Within TASK, an O vacancy with added H near the interface of orthorhombic HfO2(100) on amorphous SiO2 (0.3 Å into the orthorhombic HfO2 from interface 1) (remark: one site in one model; shallow levels aren't counted; the passivant doesn't stay bonded at the defect; includes a wider rearrangement of the stack; its depth differs with its charge) is found to have a stable charge state (E<sub>F</sub> at VBM of orthorhombic HfO<sub>2</sub>) of 3 e and a lowest-formation-energy charge state at the CBM of orthorhombic HfO<sub>2</sub> of -1 e.